| Compound | System | Method | Remark | Result |
|---|---|---|---|---|
| thermal ALD of Ni2Si on Ni-terminated δ-Ni2Si(100) (axes b < a < c) from Ni(CH2CHCH2)Cp, then SiH3Cl | doses: 10 Pa for 2 s then 100 Pa for 10 s, with 5 s purges | a mean-field microkinetic model on RPBE//rev-vdW-DF2 (worse than guessing on published processes) | this model missed its lab check; growth from the precursor alone may be false; the precursor already loosens a ligand as it lands; the model has no sink for the precursor's carbon, so any that stays limits growth; saturation is unsure, as dense layers rebuild the surface; no growth of Ni2Si, with solid SiC favoured; that may be false, as this functional puts deposition too far uphill; not yet steady | net Ni gain per ALD cycle at a substrate temperature of 100 °C 0.00 atoms/nm²; net Si gain per ALD cycle at a substrate temperature of 100 °C 0.00 atoms/nm² |
| thermal ALD of NiSi2 on Si-terminated NiSi2(111) from Ni(PF3)4, then SiH3CH3 | doses: 10 Pa for 2 s then 100 Pa for 10 s, with 5 s purges | a mean-field microkinetic model on rev-vdW-DF2 (worse than guessing on published processes) | this model missed its lab check; saturation is unsure, as dense layers rebuild the surface; no growth of NiSi2, with solid SiC favoured; that may be false, as this functional puts deposition too far uphill | net Ni gain per ALD cycle at a substrate temperature of 200 °C 0.00 atoms/nm²; net Si gain per ALD cycle at a substrate temperature of 200 °C 0.00 atoms/nm² |
| thermal ALD of NiSi on Ni/Si-terminated NiSi(111) from Ni(iPr-dad)2, then SiH3Cl | doses: 10 Pa for 2 s then 100 Pa for 10 s, with 5 s purges, iPr-dad: 1,4-diisopropyl-1,4-diazabutadiene | a mean-field microkinetic model on r2SCAN+rVV10//rev-vdW-DF2 (worse than guessing on published processes) | this model missed its lab check; growth from the precursor alone may be false; the model has no sink for the precursor's carbon, so any that stays limits growth; no growth of NiSi, with solid SiC favoured; that may be false, as this functional puts deposition too far uphill; not yet steady | net Ni gain per ALD cycle at a substrate temperature of 400 °C 0.00 atoms/nm²; net Si gain per ALD cycle at a substrate temperature of 400 °C 0.00 atoms/nm² |